{"compound": "Ce2MnCoSb2O2", "space_group": "Pm", "method": "HSE", "theoretical bandgap energy [eV]": 0.00}
{"compound": "CaPd3P2", "space_group": "C2/m", "method": "r²SCAN", "C46 [GPa]": 11.6}